Calculated properties

Task: estimate the harmonic transition-state theory on r²SCAN+rVV10//rev-vdW-DF2 result for the elementary step CHOH* + * → CH* + OH* on Ir(100) (remark: the same calculation in rev-vdW-DF2 missed its lab check on barriers).
Answer: log10 of the forward rate constant in s⁻¹ (200 °C) 9.0, log10 of the forward rate constant in s⁻¹ (300 °C) 9.6, log10 of the forward rate constant in s⁻¹ (400 °C) 10.0 and log10 of the backward rate constant in s⁻¹ (300 °C, per site at unit coverages) 0.4